Relaxed structures from a DFT study of the reaction O-H* + Ge(OEt)4 → O-Ge(OEt)3* + EtOH (first ligand exchange) on hydroxylated α-Al2O3(0001), with 15.3 bridging OH per nm²

They can include metastable forms, forms that only their symmetry keeps from distorting, and reference structures, such as a clean host or a free molecule. Many lattices were held, and may come from another functional. Learned potentials proposed many of the starting structures, and made any amorphous part.

A free molecule (8 C, 1 Ge, 20 H and 4 O atoms), relaxed in r2SCAN+rVV10:
33
pbc="F F F"
Ge 0.016 -0.014 0.003
C -2.276 -1.677 -1.749
C -1.411 -2.282 -0.664
O -0.118 -1.663 -0.596
H -2.49 -0.624 -1.54
H -1.776 -1.738 -2.718
H -3.23 -2.209 -1.814
H -1.909 -2.213 0.31
H -1.215 -3.338 -0.871
C 0.709 0.686 -3.195
C 0.553 1.709 -2.091
O -0.397 1.294 -1.1
H 1.397 1.056 -3.96
H -0.256 0.478 -3.665
H 1.11 -0.254 -2.804
H 1.52 1.916 -1.616
H 0.165 2.652 -2.489
C 2.041 -1.098 2.427
C 2.452 -0.86 0.99
O 1.717 0.215 0.39
H 0.996 -1.417 2.489
H 2.155 -0.184 3.014
H 2.662 -1.879 2.874
H 3.503 -0.559 0.933
H 2.33 -1.774 0.397
C -0.492 2.133 2.511
C -1.583 1.391 1.769
O -1.148 0.101 1.318
H -0.13 1.541 3.355
H -0.871 3.086 2.891
H 0.355 2.345 1.853
H -2.434 1.196 2.428
H -1.941 1.982 0.918

A slab (49 Al, 8 C, 1 Ge, 41 H and 88 O atoms), relaxed in r2SCAN+rVV10 with the first 35 atoms held:
187
Lattice="12.5758 0 0 -6.2879 10.891 0 0 0 27.5" pbc="T T F"
Al 0.001 0 6
Al 8.085 1.556 6
Al 3.594 3.112 6
Al -0.897 4.668 6
Al 7.187 6.224 6
Al 2.696 7.78 6
Al -1.796 9.335 6
O 11.002 0.59 6.137
O 1.299 1.069 6.137
O 3.871 1.453 6.137
O 6.511 2.146 6.137
O 9.383 2.625 6.137
O -0.621 3.009 6.137
O 2.019 3.702 6.137
O 4.892 4.181 6.137
O 7.464 4.565 6.137
O -2.472 5.258 6.137
O 0.401 5.737 6.137
O 2.972 6.121 6.137
O 5.612 6.814 6.137
O -4.091 7.293 6.137
O -1.519 7.677 6.137
O 1.121 8.369 6.137
O 3.994 8.848 6.137
O 6.565 9.233 6.137
O -3.37 9.925 6.137
O -0.498 10.404 6.137
O 2.074 10.789 6.137
Al 5.391 1.038 7.002
Al 0.899 2.594 7.002
Al 8.984 4.149 7.002
Al 4.492 5.705 7.002
Al 0.001 7.261 7.002
Al -4.491 8.817 7.002
Al 3.594 10.373 7.002
Al 2.695 0.518 7.281
Al 10.78 2.073 7.28
Al 6.291 3.631 7.279
Al 1.797 5.187 7.277
Al -2.696 6.743 7.277
Al 5.391 8.299 7.281
Al 0.9 9.855 7.278
O 4.277 0.068 8.279
O 6.789 0.556 8.274
O 9.602 0.929 8.276
O -0.212 1.622 8.28
O 2.296 2.123 8.287
O 5.111 2.49 8.279
O 7.871 3.175 8.277
O 10.38 3.669 8.271
O 0.621 4.043 8.285
O 3.377 4.731 8.28
O 5.887 5.224 8.28
O 8.698 5.598 8.275
O -1.12 6.292 8.268
O 1.399 6.782 8.275
O 4.206 7.152 8.28
O 6.971 7.846 8.279
O -3.095 8.34 8.277
O -0.285 8.712 8.276
O 2.481 9.4 8.277
O 4.993 9.892 8.279
O -4.773 10.269 8.279
Al 8.091 1.549 9.149
Al 3.604 3.113 9.145
Al -0.909 4.667 9.14
Al 0.004 -0.001 9.155
Al 7.189 6.222 9.154
Al 2.695 7.781 9.152
Al -1.801 9.337 9.152
Al 5.395 1.031 9.608
Al 0.9 2.595 9.615
Al 8.975 4.145 9.608
Al 4.497 5.707 9.606
Al -0.013 7.279 9.592
Al -4.494 8.816 9.612
Al 3.597 10.365 9.611
O 3.863 1.671 10.448
O 0.178 5.637 10.418
O 8.367 0.113 10.459
O 11.193 0.473 10.466
O 1.119 0.971 10.472
O 6.706 2.025 10.452
O 9.205 2.512 10.457
O -0.622 3.232 10.455
O 2.226 3.614 10.51
O 4.691 4.08 10.483
O 7.458 4.785 10.456
O -2.294 5.137 10.462
O 2.972 6.312 10.468
O 5.801 6.706 10.46
O 8.299 7.183 10.462
O -1.525 7.903 10.456
O 1.312 8.248 10.454
O 3.809 8.728 10.465
O 6.568 9.458 10.466
O -3.186 9.813 10.467
O -0.68 10.293 10.462
Al 1.713 5.217 11.302
Al 2.698 0.51 11.402
Al 10.784 2.069 11.385
Al 6.305 3.612 11.393
Al -2.695 6.737 11.382
Al 5.398 8.293 11.401
Al 0.91 9.841 11.385
Al 12.558 0.018 11.726
Al 8.072 1.566 11.716
Al 3.616 3.081 11.707
Al -0.923 4.676 11.714
Al 7.167 6.232 11.724
Al 2.684 7.777 11.73
Al -1.812 9.354 11.72
O 5.15 2.616 12.533
O 0.65 4.231 12.525
O 1.567 6.62 12.533
O 6.954 0.427 12.601
O 9.615 1.096 12.563
O -0.414 1.548 12.622
O 2.474 2.015 12.62
H 0.337 2.169 12.626
O 7.678 3.092 12.604
O -2.03 3.55 12.617
H 8.42 3.72 12.639
O 6.016 5.11 12.556
O 8.712 5.758 12.556
O -1.312 6.212 12.601
H -0.565 6.838 12.603
O 4.228 7.317 12.557
O 6.774 7.757 12.628
O -2.943 8.22 12.599
O -0.271 8.865 12.562
O 2.273 9.299 12.626
O 5.147 9.776 12.61
O -4.766 10.446 12.576
O -2.214 10.873 12.622
H 4.816 0.615 12.661
H 4.193 5.193 12.663
H 7.535 8.364 12.655
H 3.032 9.908 12.66
O 3.401 4.621 12.883
H 7.341 0.153 13.437
H -1.617 3.264 13.437
H 0.805 4.534 13.442
H -2.567 7.939 13.438
H 5.525 9.476 13.442
H 9.777 1.361 13.469
H 2.857 1.778 13.474
H 5.268 2.938 13.45
H 6.138 4.823 13.477
H 8.867 5.969 13.477
H 1.661 6.331 13.46
H 4.3 7.483 13.5
H -0.102 9.135 13.466
H -4.617 10.721 13.482
H 1.028 2.611 14.778
O 5.175 3.998 14.818
Ge 3.397 4.584 14.782
O 1.627 5.185 14.78
H 5.791 6.561 14.885
H -0.863 5.984 15.007
H 7.609 3.077 15.063
H 2.315 0.476 15.314
H 4.558 8.709 15.379
O 2.964 2.97 15.458
O 3.816 6.202 15.463
C 1.639 2.496 15.681
C 5.134 6.658 15.759
H -0.71 4.479 15.924
C -0.45 5.542 15.919
H 5.395 2.314 15.999
C 5.694 3.37 15.989
C 7.202 3.501 15.986
H 7.504 4.552 16.039
C 1.052 5.731 15.965
H 1.312 6.795 16.034
H 0.741 0.589 16.142
C 1.738 1.032 16.063
C 5.03 8.113 16.169
H 6.025 8.524 16.367
H 1.154 3.059 16.488
H 5.578 6.07 16.573
H 7.633 2.976 16.844
H -0.922 6.012 16.787
H 5.265 3.827 16.893
H 1.478 5.245 16.855
H 2.255 0.91 17.018
H 4.42 8.223 17.068

A slab (49 Al, 8 C, 1 Ge, 41 H and 88 O atoms), relaxed in r2SCAN+rVV10 with the first 35 atoms held:
187
Lattice="12.5758 0 0 -6.2879 10.891 0 0 0 27.5" pbc="T T F"
Al 0.001 0 6
Al 8.085 1.556 6
Al 3.594 3.112 6
Al -0.897 4.668 6
Al 7.187 6.224 6
Al 2.696 7.78 6
Al -1.796 9.335 6
O 11.002 0.59 6.137
O 1.299 1.069 6.137
O 3.871 1.453 6.137
O 6.511 2.146 6.137
O 9.383 2.625 6.137
O -0.621 3.009 6.137
O 2.019 3.702 6.137
O 4.892 4.181 6.137
O 7.464 4.565 6.137
O -2.472 5.258 6.137
O 0.401 5.737 6.137
O 2.972 6.121 6.137
O 5.612 6.814 6.137
O -4.091 7.293 6.137
O -1.519 7.677 6.137
O 1.121 8.369 6.137
O 3.994 8.848 6.137
O 6.565 9.233 6.137
O -3.37 9.925 6.137
O -0.498 10.404 6.137
O 2.074 10.789 6.137
Al 5.391 1.038 7.002
Al 0.899 2.594 7.002
Al 8.984 4.149 7.002
Al 4.492 5.705 7.002
Al 0.001 7.261 7.002
Al -4.491 8.817 7.002
Al 3.594 10.373 7.002
Al 2.697 0.52 7.281
Al 10.78 2.076 7.281
Al 6.288 3.629 7.28
Al 1.796 5.184 7.279
Al -2.693 6.742 7.278
Al 5.391 8.3 7.278
Al 0.898 9.855 7.279
O 4.278 0.066 8.278
O 6.79 0.557 8.275
O 9.599 0.929 8.278
O -0.216 1.623 8.278
O 2.294 2.12 8.284
O 5.107 2.489 8.277
O 7.867 3.179 8.279
O 10.378 3.671 8.274
O 0.617 4.041 8.28
O 3.374 4.732 8.279
O 5.885 5.229 8.278
O 8.696 5.601 8.274
O -1.116 6.29 8.275
O 1.398 6.777 8.275
O 4.204 7.153 8.279
O 6.97 7.847 8.278
O -3.091 8.34 8.277
O -0.28 8.709 8.274
O 2.486 9.399 8.281
O 4.992 9.891 8.284
O -4.77 10.27 8.274
Al 0.008 0.009 9.149
Al -0.9 4.665 9.149
Al 7.187 6.223 9.146
Al 2.69 7.772 9.138
Al 8.085 1.553 9.152
Al 3.596 3.108 9.16
Al -1.787 9.336 9.152
Al 5.386 1.039 9.613
Al 0.897 2.602 9.619
Al 8.973 4.149 9.607
Al 4.48 5.697 9.598
Al -0.005 7.254 9.606
Al -4.475 8.823 9.599
Al 3.592 10.369 9.61
O 0.2 5.621 10.448
O 1.313 8.261 10.441
O 6.583 9.473 10.444
O 8.366 0.115 10.463
O 11.186 0.47 10.47
O 1.109 0.969 10.468
O 3.862 1.676 10.455
O 6.695 2.032 10.46
O 9.193 2.517 10.458
O -0.634 3.227 10.457
O 2.204 3.602 10.501
O 4.684 4.078 10.461
O 7.449 4.797 10.455
O -2.298 5.147 10.458
O 2.968 6.319 10.481
O 5.781 6.72 10.462
O 8.298 7.188 10.456
O -1.517 7.903 10.457
O 3.817 8.718 10.482
O -3.179 9.815 10.464
O -0.676 10.297 10.463
Al 5.442 8.338 11.329
Al 2.699 0.515 11.4
Al 10.771 2.073 11.387
Al 6.27 3.631 11.394
Al 1.761 5.166 11.431
Al -2.69 6.747 11.382
Al 0.911 9.85 11.389
Al 12.552 0.03 11.726
Al 8.056 1.585 11.721
Al 3.579 3.123 11.736
Al -0.939 4.684 11.712
Al 7.189 6.239 11.714
Al 2.646 7.767 11.686
Al -1.808 9.361 11.72
H 4.572 6.287 12.412
O 5.981 5.171 12.526
O 1.53 6.662 12.541
O 6.96 0.426 12.61
O 9.598 1.101 12.567
O -0.434 1.543 12.629
O 2.445 1.977 12.598
H 0.314 2.168 12.644
O 5.122 2.652 12.552
O 7.65 3.116 12.603
O 10.512 3.554 12.603
H 8.395 3.74 12.64
O 0.573 4.222 12.583
O 8.714 5.767 12.556
O -1.327 6.219 12.608
H -0.568 6.83 12.606
O 4.228 7.206 12.614
O 6.765 7.77 12.595
O -2.945 8.229 12.594
H 7.518 8.388 12.642
O -0.265 8.875 12.563
O 2.306 9.274 12.623
O 5.133 9.74 12.58
H 3.057 9.893 12.647
O -4.781 10.425 12.568
O -2.217 10.87 12.625
H 4.799 0.625 12.674
O 3.177 4.593 12.766
H 7.353 0.163 13.447
H -1.652 3.288 13.43
H -2.572 7.943 13.433
H 5.514 9.414 13.402
H 9.762 1.38 13.469
H 2.801 1.781 13.473
H 5.229 3.016 13.452
H 0.694 4.56 13.489
H 5.985 4.904 13.464
H 8.876 5.965 13.479
H 1.558 6.425 13.489
H -0.108 9.147 13.469
H -4.615 10.704 13.471
H 4.05 7.08 13.648
Ge 3.285 4.662 14.542
H 0.949 2.686 14.701
O 5.072 4.155 14.785
O 1.554 5.342 14.802
O 3.826 6.448 14.938
H 5.889 6.715 15.042
H 7.521 3.281 15.076
H -0.761 6.482 15.243
H 2.24 0.593 15.345
H 4.639 8.901 15.335
O 2.872 3.106 15.387
C 1.555 2.626 15.614
C 4.999 6.8 15.68
H 5.297 2.374 15.819
C 5.552 3.437 15.92
C 7.053 3.621 16.004
H -0.767 4.904 16.034
C 1.15 5.897 16.045
C 1.665 1.183 16.068
C -0.364 5.92 16.094
H 1.56 6.911 16.145
H 0.672 0.736 16.178
H 7.308 4.676 16.153
C 4.836 8.223 16.172
H 1.048 3.219 16.387
H 5.129 6.114 16.524
H 5.743 8.559 16.683
H 7.462 3.048 16.843
H 5.059 3.791 16.836
H 1.553 5.302 16.88
H 3.994 8.303 16.864
H 2.19 1.115 17.025
H -0.72 6.378 17.021

A slab (49 Al, 8 C, 1 Ge, 41 H and 88 O atoms), relaxed in r2SCAN+rVV10 with the first 35 atoms held:
187
Lattice="12.5758 0 0 -6.2879 10.891 0 0 0 27.5" pbc="T T F"
Al 0.001 0 6
Al 8.085 1.556 6
Al 3.594 3.112 6
Al -0.897 4.668 6
Al 7.187 6.224 6
Al 2.696 7.78 6
Al -1.796 9.335 6
O 11.002 0.59 6.137
O 1.299 1.069 6.137
O 3.871 1.453 6.137
O 6.511 2.146 6.137
O 9.383 2.625 6.137
O -0.621 3.009 6.137
O 2.019 3.702 6.137
O 4.892 4.181 6.137
O 7.464 4.565 6.137
O -2.472 5.258 6.137
O 0.401 5.737 6.137
O 2.972 6.121 6.137
O 5.612 6.814 6.137
O -4.091 7.293 6.137
O -1.519 7.677 6.137
O 1.121 8.369 6.137
O 3.994 8.848 6.137
O 6.565 9.233 6.137
O -3.37 9.925 6.137
O -0.498 10.404 6.137
O 2.074 10.789 6.137
Al 5.391 1.038 7.002
Al 0.899 2.594 7.002
Al 8.984 4.149 7.002
Al 4.492 5.705 7.002
Al 0.001 7.261 7.002
Al -4.491 8.817 7.002
Al 3.594 10.373 7.002
Al 2.696 0.519 7.281
Al 10.78 2.075 7.28
Al 6.289 3.63 7.279
Al 1.797 5.185 7.28
Al -2.694 6.742 7.278
Al 5.391 8.299 7.279
Al 0.899 9.855 7.278
O 4.278 0.067 8.279
O 6.789 0.559 8.276
O 9.599 0.931 8.278
O -0.215 1.623 8.279
O 2.295 2.121 8.286
O 5.108 2.489 8.278
O 7.868 3.179 8.279
O 10.38 3.671 8.275
O 0.619 4.042 8.282
O 3.375 4.731 8.28
O 5.885 5.225 8.278
O 8.697 5.6 8.275
O -1.115 6.29 8.276
O 1.399 6.779 8.276
O 4.204 7.152 8.279
O 6.971 7.847 8.277
O -3.091 8.339 8.276
O -0.281 8.71 8.275
O 2.481 9.401 8.276
O 4.993 9.894 8.278
O -4.771 10.269 8.276
Al -0.899 4.666 9.147
Al 7.185 6.223 9.147
Al 2.692 7.778 9.145
Al -1.79 9.335 9.149
Al 0.005 0.003 9.15
Al 8.086 1.554 9.151
Al 3.599 3.11 9.155
Al 5.39 1.038 9.611
Al 0.899 2.599 9.616
Al 8.975 4.15 9.606
Al 4.483 5.7 9.603
Al 0 7.259 9.605
Al -4.485 8.82 9.603
Al 3.592 10.371 9.606
O 8.365 0.12 10.461
O 11.186 0.472 10.467
O 1.111 0.965 10.465
O 3.867 1.677 10.456
O 6.695 2.034 10.464
O 9.195 2.519 10.46
O -0.627 3.229 10.461
O 2.204 3.605 10.505
O 4.687 4.077 10.47
O 7.456 4.792 10.458
O -2.294 5.145 10.459
O 0.201 5.625 10.453
O 2.964 6.315 10.477
O 5.795 6.711 10.454
O 8.303 7.187 10.456
O -1.515 7.902 10.459
O 1.313 8.258 10.45
O 3.809 8.732 10.458
O 6.571 9.462 10.452
O -3.18 9.812 10.463
O -0.676 10.298 10.463
Al 2.698 0.511 11.393
Al 10.775 2.069 11.382
Al 6.281 3.634 11.397
Al 1.76 5.18 11.416
Al -2.689 6.746 11.379
Al 5.409 8.312 11.364
Al 0.914 9.846 11.385
Al 12.552 0.016 11.722
Al 8.059 1.582 11.718
Al 3.583 3.118 11.725
Al -0.94 4.685 11.711
Al 7.189 6.244 11.713
Al 2.68 7.778 11.703
Al -1.807 9.358 11.716
H 4.508 6.364 12.413
O 6.005 5.157 12.539
O 6.959 0.429 12.613
O 9.602 1.101 12.567
O -0.425 1.541 12.622
O 2.448 1.977 12.588
H 0.33 2.157 12.615
O 5.123 2.652 12.562
O 7.655 3.106 12.614
O 10.522 3.55 12.608
H 8.397 3.736 12.647
O 0.58 4.235 12.594
O 8.72 5.763 12.555
O -1.323 6.216 12.615
O 1.544 6.664 12.552
H -0.57 6.834 12.611
O 4.243 7.297 12.569
O 6.782 7.771 12.606
O -2.939 8.226 12.598
H 7.536 8.389 12.631
O -0.268 8.878 12.571
O 2.297 9.291 12.622
O 5.133 9.757 12.588
H 3.053 9.904 12.649
O -4.774 10.425 12.563
O -2.216 10.869 12.624
H 4.807 0.616 12.666
O 3.185 4.59 12.773
H 7.378 0.151 13.433
H -1.626 3.267 13.423
H -2.549 7.935 13.427
H 5.504 9.406 13.403
H 9.762 1.393 13.466
H 2.803 1.771 13.461
H 5.259 2.986 13.46
H 0.665 4.589 13.491
H 6.044 4.921 13.476
H 8.883 5.988 13.471
H 1.584 6.469 13.501
H -0.128 9.202 13.462
H -4.614 10.701 13.467
H 3.963 6.989 13.965
Ge 3.245 4.554 14.528
H 0.897 2.565 14.59
O 5.001 4.207 14.906
O 1.63 5.339 14.912
O 3.87 6.547 14.902
H 5.918 6.879 14.948
H 7.387 3.176 15.098
H 2.148 0.472 15.329
O 2.811 2.97 15.302
H 4.649 9.04 15.337
C 1.479 2.518 15.517
H -0.436 6.831 15.47
C 5.057 6.938 15.623
H 5.131 2.37 15.869
C 1.553 1.088 16.013
C 5.452 3.409 16.004
C 6.962 3.51 16.05
H 0.55 0.656 16.092
H -0.746 5.207 16.091
H 7.277 4.544 16.222
C 1.317 5.829 16.209
C 4.873 8.344 16.151
H 0.97 3.144 16.262
C -0.167 6.12 16.256
H 5.2 6.222 16.435
H 1.899 6.738 16.406
H 5.783 8.682 16.655
H 7.36 2.89 16.858
H 5.001 3.762 16.942
H 4.044 8.39 16.863
H 2.038 1.038 16.992
H 1.59 5.087 16.974
H -0.448 6.542 17.225

A slab (49 Al, 8 C, 1 Ge, 41 H and 88 O atoms), relaxed in r2SCAN+rVV10 with the first 35 atoms held:
187
Lattice="12.5758 0 0 -6.2879 10.891 0 0 0 27.5" pbc="T T F"
Al 0.001 0 6
Al 8.085 1.556 6
Al 3.594 3.112 6
Al -0.897 4.668 6
Al 7.187 6.224 6
Al 2.696 7.78 6
Al -1.796 9.335 6
O 11.002 0.59 6.137
O 1.299 1.069 6.137
O 3.871 1.453 6.137
O 6.511 2.146 6.137
O 9.383 2.625 6.137
O -0.621 3.009 6.137
O 2.019 3.702 6.137
O 4.892 4.181 6.137
O 7.464 4.565 6.137
O -2.472 5.258 6.137
O 0.401 5.737 6.137
O 2.972 6.121 6.137
O 5.612 6.814 6.137
O -4.091 7.293 6.137
O -1.519 7.677 6.137
O 1.121 8.369 6.137
O 3.994 8.848 6.137
O 6.565 9.233 6.137
O -3.37 9.925 6.137
O -0.498 10.404 6.137
O 2.074 10.789 6.137
Al 5.391 1.038 7.002
Al 0.899 2.594 7.002
Al 8.984 4.149 7.002
Al 4.492 5.705 7.002
Al 0.001 7.261 7.002
Al -4.491 8.817 7.002
Al 3.594 10.373 7.002
Al 2.696 0.518 7.28
Al 10.78 2.074 7.28
Al 6.29 3.63 7.278
Al 1.797 5.187 7.279
Al -2.695 6.743 7.278
Al 5.39 8.299 7.28
Al 0.9 9.855 7.279
O 4.277 0.067 8.28
O 6.788 0.559 8.277
O 9.599 0.932 8.276
O -0.214 1.625 8.28
O 2.296 2.12 8.285
O 5.109 2.488 8.277
O 7.869 3.177 8.279
O 10.381 3.67 8.277
O 0.618 4.042 8.282
O 3.375 4.73 8.28
O 5.885 5.223 8.278
O 8.697 5.598 8.274
O -1.114 6.29 8.277
O 1.399 6.779 8.278
O 4.204 7.15 8.278
O 6.971 7.847 8.275
O -3.092 8.339 8.274
O -0.282 8.711 8.275
O 2.481 9.402 8.277
O 4.992 9.894 8.277
O -4.773 10.269 8.277
Al 3.6 3.11 9.142
Al -0.898 4.667 9.145
Al 7.183 6.224 9.145
Al -1.793 9.333 9.149
Al 0.002 0.001 9.155
Al 8.089 1.553 9.152
Al 2.695 7.78 9.151
Al 5.393 1.035 9.608
Al 0.896 2.593 9.614
Al 8.975 4.149 9.606
Al 4.488 5.704 9.61
Al 0.002 7.263 9.605
Al -4.493 8.819 9.605
Al 3.594 10.368 9.61
O 8.308 7.184 10.449
O 8.363 0.122 10.46
O 11.186 0.481 10.459
O 1.109 0.962 10.464
O 3.865 1.672 10.453
O 6.693 2.036 10.466
O 9.193 2.521 10.463
O -0.62 3.232 10.472
O 2.193 3.603 10.503
O 4.686 4.067 10.468
O 7.457 4.79 10.458
O -2.293 5.145 10.458
O 0.202 5.626 10.456
O 2.97 6.314 10.479
O 5.798 6.711 10.45
O -1.515 7.901 10.459
O 1.316 8.255 10.451
O 3.808 8.729 10.458
O 6.566 9.461 10.457
O -3.182 9.808 10.462
O -0.678 10.296 10.463
Al 2.691 0.501 11.386
Al 10.774 2.067 11.385
Al 6.285 3.64 11.393
Al 1.761 5.192 11.399
Al -2.691 6.746 11.379
Al 5.402 8.307 11.398
Al 0.915 9.843 11.382
Al 12.545 0.007 11.73
Al 8.058 1.581 11.721
Al 3.581 3.097 11.696
Al -0.944 4.682 11.705
Al 7.188 6.248 11.705
Al 2.698 7.78 11.718
Al -1.807 9.355 11.717
O 6.005 5.156 12.53
O 6.952 0.432 12.613
O 9.601 1.105 12.564
O -0.422 1.541 12.626
O 2.438 1.976 12.575
H 0.342 2.142 12.619
O 5.116 2.652 12.566
O 7.642 3.1 12.626
O 10.523 3.55 12.607
O 0.576 4.268 12.647
O 8.717 5.762 12.555
O -1.319 6.214 12.615
H 4.49 6.394 12.564
O 1.544 6.669 12.554
H -0.57 6.838 12.608
O 4.238 7.335 12.614
O 6.788 7.767 12.59
O -2.936 8.222 12.601
H 7.524 8.402 12.629
O -0.267 8.876 12.566
O 2.291 9.303 12.616
O 5.115 9.774 12.568
H 3.055 9.908 12.64
O -4.77 10.426 12.562
O -2.22 10.868 12.621
H 4.814 0.601 12.655
H 8.38 3.734 12.672
O 3.18 4.581 12.717
H 7.374 0.139 13.426
H -1.632 3.263 13.423
H -2.544 7.935 13.43
H 9.768 1.358 13.472
H 2.768 1.749 13.452
H 5.364 2.858 13.47
H 0.543 4.781 13.463
H 6.022 4.974 13.477
H 8.864 6.018 13.467
H 1.728 6.528 13.496
H -0.111 9.159 13.468
H 5.271 9.51 13.489
H -4.603 10.683 13.47
H 4.608 7.869 14.201
Ge 3.185 4.449 14.438
H 0.778 2.43 14.691
H 6.366 6.921 14.9
O 4.862 4.64 14.979
O 2.086 5.712 15.025
O 4.877 8.348 15.025
H -5.101 9.109 14.997
O 2.731 2.923 15.211
H 2.025 8.36 15.191
H 7.124 3.37 15.368
C 1.366 2.669 15.586
C 5.992 7.677 15.597
H 0.567 7.655 15.944
C 7.088 8.668 15.921
H 0.935 3.566 16.049
H 7.278 5.003 16.037
H 1.814 0.625 16.09
C 1.644 7.817 16.061
C 6.82 4.023 16.192
C 2.363 6.497 16.202
C 5.314 4.14 16.252
H 3.441 6.668 16.287
H -4.658 8.18 16.444
H 4.85 3.17 16.455
H 5.674 7.161 16.519
C 1.365 1.509 16.552
H 6.704 9.468 16.559
H 0.341 1.257 16.841
H 1.811 8.431 16.95
H 5.006 4.837 17.043
H 7.203 3.608 17.129
H 2.017 5.941 17.084
H 1.935 1.75 17.453

A slab (49 Al, 8 C, 1 Ge, 41 H and 88 O atoms), relaxed in r2SCAN+rVV10 with the first 35 atoms held:
187
Lattice="12.5758 0 0 -6.2879 10.891 0 0 0 27.5" pbc="T T F"
Al 0.001 0 6
Al 8.085 1.556 6
Al 3.594 3.112 6
Al -0.897 4.668 6
Al 7.187 6.224 6
Al 2.696 7.78 6
Al -1.796 9.335 6
O 11.002 0.59 6.137
O 1.299 1.069 6.137
O 3.871 1.453 6.137
O 6.511 2.146 6.137
O 9.383 2.625 6.137
O -0.621 3.009 6.137
O 2.019 3.702 6.137
O 4.892 4.181 6.137
O 7.464 4.565 6.137
O -2.472 5.258 6.137
O 0.401 5.737 6.137
O 2.972 6.121 6.137
O 5.612 6.814 6.137
O -4.091 7.293 6.137
O -1.519 7.677 6.137
O 1.121 8.369 6.137
O 3.994 8.848 6.137
O 6.565 9.233 6.137
O -3.37 9.925 6.137
O -0.498 10.404 6.137
O 2.074 10.789 6.137
Al 5.391 1.038 7.002
Al 0.899 2.594 7.002
Al 8.984 4.149 7.002
Al 4.492 5.705 7.002
Al 0.001 7.261 7.002
Al -4.491 8.817 7.002
Al 3.594 10.373 7.002
Al 2.696 0.518 7.278
Al 10.78 2.075 7.28
Al 6.289 3.63 7.278
Al 1.797 5.187 7.278
Al -2.693 6.742 7.28
Al 5.389 8.3 7.28
Al 0.9 9.854 7.28
O 4.279 0.062 8.278
O 6.788 0.56 8.279
O 9.598 0.934 8.278
O -0.215 1.621 8.278
O 2.295 2.112 8.27
O 5.108 2.487 8.276
O 7.866 3.181 8.284
O 10.378 3.672 8.278
O 0.614 4.043 8.275
O 3.379 4.735 8.273
O 5.889 5.227 8.278
O 8.697 5.599 8.281
O -1.114 6.289 8.279
O 1.401 6.781 8.279
O 4.208 7.154 8.281
O 6.971 7.848 8.279
O -3.091 8.338 8.277
O -0.279 8.71 8.279
O 2.479 9.403 8.28
O 4.991 9.895 8.277
O -4.771 10.266 8.278
Al 3.592 3.11 9.134
Al 7.184 6.227 9.146
Al 0.003 -0.001 9.153
Al 8.087 1.556 9.154
Al -0.898 4.666 9.151
Al 2.696 7.782 9.161
Al -1.791 9.33 9.151
Al 5.389 1.032 9.606
Al 0.892 2.59 9.604
Al 8.977 4.154 9.611
Al 4.49 5.707 9.604
Al 0.006 7.259 9.609
Al -4.489 8.821 9.605
Al 3.592 10.375 9.61
O 3.861 1.661 10.446
O 2.207 3.588 10.442
O 8.362 0.127 10.464
O 11.186 0.484 10.464
O 1.113 0.961 10.461
O 6.689 2.034 10.47
O 9.189 2.527 10.468
O -0.627 3.232 10.456
O 4.697 4.075 10.458
O 7.451 4.794 10.474
O -2.289 5.144 10.471
O 0.212 5.627 10.458
O 2.978 6.327 10.473
O 5.796 6.711 10.465
O 8.307 7.186 10.456
O -1.513 7.898 10.462
O 1.316 8.246 10.469
O 3.804 8.742 10.461
O 6.569 9.464 10.456
O -3.179 9.805 10.469
O -0.676 10.295 10.466
Al 2.695 0.499 11.396
Al 10.777 2.077 11.383
Al 6.273 3.631 11.386
Al 1.796 5.172 11.38
Al -2.685 6.738 11.384
Al 5.392 8.328 11.386
Al 0.918 9.843 11.383
Al -0.016 0.029 11.725
Al 8.054 1.589 11.725
Al 3.55 3.082 11.68
Al -0.907 4.685 11.724
Al 7.179 6.26 11.702
Al 2.703 7.771 11.743
Al -1.803 9.351 11.718
O 5.103 2.664 12.535
O 0.635 4.203 12.542
O 6.955 0.437 12.627
O 9.598 1.123 12.573
O -0.414 1.557 12.621
O 2.421 1.975 12.569
H 0.341 2.176 12.602
O 7.635 3.123 12.625
O -2.037 3.56 12.614
O 5.967 5.179 12.595
O 8.697 5.766 12.571
O -1.315 6.207 12.63
O 1.567 6.641 12.597
H -0.557 6.821 12.64
O 4.253 7.44 12.627
O 6.787 7.782 12.6
O -2.928 8.216 12.609
H 7.533 8.409 12.632
O -0.263 8.874 12.567
O 2.284 9.311 12.62
O 5.125 9.81 12.577
H 3.058 9.903 12.645
O -4.768 10.42 12.568
O -2.212 10.866 12.631
H 4.819 0.604 12.65
H 8.384 3.745 12.653
O 3.158 4.574 12.656
H 3.996 5.055 12.674
H 4.666 6.59 12.822
H 7.41 0.122 13.414
H -1.618 3.261 13.426
H 0.909 4.404 13.446
H -2.513 7.923 13.425
H 5.38 9.446 13.428
H 9.763 1.402 13.474
H 2.761 1.861 13.465
H 5.123 2.898 13.465
H 6.24 4.93 13.484
H 8.845 6.056 13.471
H 1.812 6.358 13.483
H -0.097 9.158 13.467
H -4.598 10.712 13.465
H 5.984 7.512 14.798
H 6.343 2.164 14.963
H 0.089 2.57 14.965
O 3.654 2.695 15.034
H 3.522 7.289 15.011
O 1.581 4.807 15.116
O 4.428 5.439 15.306
H 4.301 0.811 15.377
H -0.409 5.017 15.377
Ge 3.169 4.271 15.669
C 4.186 6.801 15.734
C 5.513 7.516 15.785
C 4.407 1.786 15.863
C 5.867 2.181 15.949
C 0.405 4.5 15.896
C 0.148 3.01 15.965
H 5.36 8.556 16.092
H 5.981 3.186 16.369
H 0.944 2.504 16.521
H -0.794 2.816 16.487
H 6.185 7.042 16.507
H 6.406 1.483 16.597
H 3.696 6.8 16.719
H 3.949 1.728 16.859
H 0.51 4.929 16.898
O 2.97 4.143 17.428
H 4.846 4.963 17.837
C 4.073 4.346 18.314
H 4.528 3.374 18.55
H 3.143 5.99 19.349
C 3.568 5.009 19.575
H 2.792 4.398 20.041
H 4.384 5.14 20.291
